Computed values

a C dangling bond (backed by three Si) with added H near the interface of SiO2 on the polar faces of 4H-SiC (model 4), 0.9 Å into the 4H-SiC from interface 2, the C face, (000-1), of 4H-SiC against SiO2 | r²SCAN (remark: one site in one model; this method missed its lab check) | C-H bond length (charge state 0): 1.091 Å | harmonic C-H stretch wavenumber (charge state 0): 3106 cm-1 | anharmonic C-H stretch wavenumber (charge state 0): 2995 cm-1 | harmonic C-D stretch wavenumber (charge state 0): 2280 cm-1 | anharmonic C-D stretch wavenumber (charge state 0): 2220 cm-1